Calculations on Ba$_2$ZnGe$_2$O$_7$ [P$\bar{4}$2$_1$m] with perturbation theory (r2SCAN) yield an ion-clamped dielectric constant passed to AMSET of 3.1.

With phonons alone in PBEsol, at 300 K, we obtain for LaNiBN [P4/nmm] an electron mean free path λ (300 K) of 5.8 nm.

With derived from displacements and Berry phases for the dielectric response (r2SCAN+U), we obtain for manganese orthoborate (Mn$_3$(BO$_3$)$_2$) [Pnnm] a lowest IR-active phonon frequency of 107 1/cm.

With DFT (r2SCAN), we obtain for Y$_4$ZnS$_2$ [Cmcm] a modulus of rigidity (G) of 38 GPa and a Young's modulus E of 96 GPa.